Simulation summary

NaTa2Te4 in C2/m by r²SCAN+rVV10 → interband ε2 (0.5 eV) 8.7, interband ε2 (0.75 eV) 15, interband ε2 (1 eV) 14, interband ε2 (1.25 eV) 6.8, interband ε2 (1.5 eV) 7.1, interband ε2 (2 eV) 7.2
Ba$_{3}$CaPt$_{2}$O$_{9}$ in No. 15 by r2SCAN meta-GGA → calculated band gap 0.00 eV